DFT (PBEsol) gives (0001) cleavage through a layer of substitutional Ir on Co sites in Co [#194] (iridium sheet concentration 4.78/nm², equivalent to 1 in every 4 primitive planar cells, neutral supercell, split at an interlayer distance of 1.98 Å) (remark: not checked against measurements) a change in rigid work of separation per Ir atom relative to the pure crystal of -0.23 eV, a critical cleavage stress σc for rigid separation of 36.0 GPa and a relative change in peak traction with respect to the pure crystal of -0.9 %.